At the r²SCAN+U shifted to the HSE06 gap level, V3O5 (space group P-1) shows a refractive index n at 21° from [010] (λ = 589 nm) of 3.02, a principal refractive index at 589 nm (axis inclined 28° to c) of 3.13 and a RI at 589 nm (vibration direction 56° from a) of 3.75.
At the r²SCAN+rVV10 shifted to the HSE06 gap level, Rb2ReI4Br2 (space group C2/m) shows a principal refractive index at 589 nm (axis inclined 37° to c) of 2.24, a refractive index n at 3° from [010] (λ = 589 nm) of 2.44 and a RI at 589 nm (vibration direction 11° from a) of 2.46.
According to r²SCAN+U shifted to the HSE06 gap, BaFeCr₂O₈ (space group C2/m) has a RI at 589 nm (vibration direction 28° from a) of 1.47, a principal refractive index at 589 nm (axis inclined 23° to c) of 2.13 and a refractive index at 589 nm for light polarized along b of 2.19.
According to r²SCAN shifted to the HSE06 gap, K₄CrO₄(NO₃)₂ (space group P2₁/c) has a RI at 589 nm (vibration direction 7° from a) of 1.67, a refractive index at 589 nm for light polarized along b of 1.72 and a refractive index at 589 nm nearly normal to the ab plane of 1.74.
According to r²SCAN+rVV10 shifted to the HSE06 gap, Na₂CaNpBr₈ (space group P2/m) has a RI at 589 nm (vibration direction 19° from a) of 1.90, a refractive index at 589 nm for light polarized along b of 1.92 and a principal refractive index at 589 nm (axis inclined 22° to c) of 1.93.
At the r²SCAN shifted to the HSE06 gap level, NaLi₂NpS₄ (space group I-4m2) shows a refractive index for 589 nm light polarised normal to the c axis of 3.07 and a RI at 589 nm (along c) of 3.30.
At the r²SCAN shifted to the HSE06 gap + SOC level, cotunnite-type PbBr₂ (space group Pnma) shows a refractive index n along [100] at λ = 589 nm of 2.57, a refractive index at 589 nm for light polarized along b of 2.63 and a RI at 589 nm (along c) of 2.57. Experiment gives it a refractive index of 2.53 (white light).
According to r²SCAN+U shifted to the HSE06 gap, Ba5Co5O14 (space group C2) has a RI at 589 nm (vibration direction 7° from a) of 2.46, a refractive index at 589 nm for light polarized along b of 2.47 and a refractive index at 589 nm nearly normal to the ab plane of 2.59.